DFT results

polar orthorhombic HfO2 (#29), carbon–scandium defect pair (C_O–Sc_Hf), charge 0, spin 1/2, on the O site with 3 Hf at a mean 2.10 Å, about C1 symmetry, nucleus: Hf with 6 O at 2.09 to 2.36 Å and 1 C at 2.21 Å, 2.21 Å from the atom with the most spin by DD-PBE0 on HSE06 geometries (remark: this charge is never the stable one; the electron may be partly the host's own) → net spin on the atom (in its Voronoi cell) 0.045 electrons
4H-SiC (P63mc), Mg on Si's site next to P on C's site, 4H polytype, charge +1, spin 1, on the quasi-cubic site of C and the quasi-cubic site of Si, about Cs symmetry, nucleus: Si with 4 C at 1.86 to 1.92 Å, 1.89 Å from the atom with the most spin, mean of 2 alike by DD-PBE0 on HSE06 geometries → net spin on the atom (in its Voronoi cell) 0.013 electrons